Calculated properties

aqueous cleavage of the Si-N bond of SiF2-NH in the ring SiF2NH(SiH2NH)2 (a cluster model of silicon nitride) by water, 3 further explicit waters, in pure water, associative path by ωB97M-V/SMD//B3LYP-D4 (remark: this method missed its lab check) -> relative Gibbs energy of the pre-reactive complex (25 °C, separated reactants as zero) 26.8 kJ/mol, ΔG‡(TS1) vs. separated reactants (Si–O formation, 25 °C) 51.5 kJ/mol, relative free energy ΔG of the adduct IM1 at 25 °C (separated reactants taken as zero) 44.6 kJ/mol, TS2 free energy referenced to the free reactants (H-transfer step, T = 25 °C) 56.7 kJ/mol, Gibbs free energy of the second intermediate (adduct) relative to the separated reactants at 25 °C 24.6 kJ/mol, relative free energy of TS3 (2 H transfers, 25 °C, isolated reactants = 0) 52.4 kJ/mol
the aqueous cleavage of the Si-O bond of Si(CH3)2(OH)-OSi(OH)3 (a cluster model of a low-k organosilicate) by HF, 3 further explicit waters, etchant at 1 mol/L, associative path by ωB97M-V/C-PCM//B3LYP-D4 (remark: this method missed its lab check) -> relative Gibbs energy of the pre-reactive complex (25 °C, separated reactants as zero) 9.5 kJ/mol, ΔG‡(TS1) vs. separated reactants (Si–F formation, 25 °C) 93.1 kJ/mol, free energy of the adduct intermediate relative to the isolated reactants at 25 °C 70.9 kJ/mol, free energy of the second transition state (Si–O bond breaking and hydrogen transfer) with respect to the isolated reactants at 25 °C 83.9 kJ/mol, relative Gibbs energy of the post-reaction complex (25 °C, separated reactants as zero) 8.6 kJ/mol
oxidation of the Ge–H bond in GeF3-H by peracetic acid in aqueous solution, 3 further explicit waters, etchant at 1 mol/L, multistep oxidation by r2SCAN-D4/SMD//B3LYP-D4 (remark: this method missed its lab check) -> relative Gibbs energy of the pre-reactive complex (25 °C, separated reactants as zero) 33.3 kJ/mol, relative free energy ΔG of the adduct IM1 at 25 °C (separated reactants taken as zero) -3.6 kJ/mol, ΔG of TS2 vs. separated reactants (Ge–O formation, 25 °C) 16.8 kJ/mol, Gibbs free energy of the second intermediate (adduct) relative to the separated reactants at 25 °C 2.7 kJ/mol, Gibbs energy of the third transition state relative to the separated reactants (Ge-O forms, H-O forms, Ge-H breaks, O-O breaks and 2 H transfers, 25 °C) 47.9 kJ/mol, relative Gibbs energy of the post-reaction complex (25 °C, separated reactants as zero) -396.6 kJ/mol
aqueous cleavage of the Hf-N bond of Hf(NH2)3-NHHf(NH2)3 (a cluster model of a nitrogen-rich nitride of Hf) by HF with H3O⁺, 3 further explicit waters, etchant at 1 mol/L, its parts already together, a path on which the metal first binds the new group by ωB97M-V/SMD//B3LYP-D4 (remark: this method missed its lab check; includes the metal's uptake of water; the metal may hold too few waters; forms with a further bridge, which can be much lower, were left out) -> relative Gibbs energy of the pre-reactive complex (25 °C, separated reactants as zero) -592.0 kJ/mol, ΔG‡(TS1) vs. separated reactants (Hf–F formation, 25 °C) -572.6 kJ/mol, ΔG(INT) relative to isolated reactants (bond unbroken, new metal-bound group other than H₂O, T = 25 °C) -659.5 kJ/mol, Gibbs free energy change ΔG on going from the separated reactants to the second TS (Hf–N scission) at 25 °C -615.5 kJ/mol, relative Gibbs energy of the post-reaction complex (25 °C, separated reactants as zero) -639.7 kJ/mol
aqueous cleavage of the Si-C bond of Si(OH)3-C≡CH (a cluster model of a low-k film, as made or after a plasma) by HF2⁻, 3 further explicit waters, etchant at 1 mol/L, associative path by r2SCAN-D4/SMD//B3LYP-D4 (remark: this method missed its lab check) -> relative Gibbs energy of the pre-reactive complex (25 °C, separated reactants as zero) -2.0 kJ/mol, ΔG‡(TS1) vs. separated reactants (Si–F formation, 25 °C) 46.3 kJ/mol, relative free energy ΔG of the adduct IM1 at 25 °C (separated reactants taken as zero) 23.4 kJ/mol, Gibbs energy of the second transition state relative to the separated reactants (Si-C breaks, 25 °C) 51.7 kJ/mol, ΔG of the second intermediate vs. separated reactants (bond broken, new group bound to the center, 25 °C) 16.7 kJ/mol, relative free energy of TS3 (2 H transfers, 25 °C, isolated reactants = 0) 20.1 kJ/mol
aqueous cleavage of the Ti-N bond of Ti(OOH)(OH)2-NHTi(OH)3 (a cluster model of titanium nitride in peroxide) by HF, 3 further explicit waters, etchant at 1 mol/L, a path on which the metal first binds the new group by r2SCAN-D4/SMD//B3LYP-D4 (remark: this method missed its lab check; includes the metal's uptake of water; the metal may hold too few waters; forms with a further bridge, which can be much lower, were left out) -> relative Gibbs energy of the pre-reactive complex (25 °C, separated reactants as zero) 3.0 kJ/mol, free energy of TS1 (Ti–F formation with H transfer) relative to the isolated reactants at 25 °C 10.9 kJ/mol, ΔG(INT) relative to isolated reactants (bond unbroken, new metal-bound group other than H₂O, T = 25 °C) -42.5 kJ/mol, Gibbs free energy change ΔG on going from the separated reactants to the second TS (Ti–N scission) at 25 °C -9.4 kJ/mol, relative Gibbs energy of the post-reaction complex (25 °C, separated reactants as zero) -79.7 kJ/mol
hydrolysis of the Si–Ge bond in the SiGe cluster model SiH(GeH3)F-GeH3 by H2O in aqueous solution, 3 further explicit waters, in pure water, associative path by ωB97M-V/C-PCM//B3LYP-D4 (remark: this method missed its lab check) -> relative Gibbs energy of the pre-reactive complex (25 °C, separated reactants as zero) 24.6 kJ/mol, relative free energy ΔG of the adduct IM1 at 25 °C (separated reactants taken as zero) 75.5 kJ/mol, Gibbs free energy change ΔG on going from the separated reactants to the second TS (Si–Ge scission) at 25 °C 87.0 kJ/mol, ΔG of the second intermediate vs. separated reactants (bond broken, new group bound to the center, 25 °C) 82.6 kJ/mol, relative Gibbs energy of the post-reaction complex (25 °C, separated reactants as zero) -69.1 kJ/mol
the aqueous cleavage of the Al-O bond of AlF2(H2O)-OAl(OH)2(H2O) (a cluster model of Al2O3) by H3PO4, 3 further explicit waters, etchant at 1 mol/L, a path on which the metal first binds the new group by ωB97M-V/SMD//B3LYP-D4 (remark: this method missed its lab check; includes the metal's uptake of water; the metal may hold too few waters; forms with a further bridge, which can be much lower, were left out) -> relative Gibbs energy of the pre-reactive complex (25 °C, separated reactants as zero) -11.1 kJ/mol, ΔG‡(TS1) vs. separated reactants (Al–O formation, 25 °C) 0.4 kJ/mol, ΔG(INT) relative to isolated reactants (bond unbroken, new metal-bound group other than H₂O, T = 25 °C) -44.7 kJ/mol, Gibbs free energy change ΔG on going from the separated reactants to the second TS (Al–O scission) at 25 °C -9.4 kJ/mol, relative Gibbs energy of the post-reaction complex (25 °C, separated reactants as zero) -30.1 kJ/mol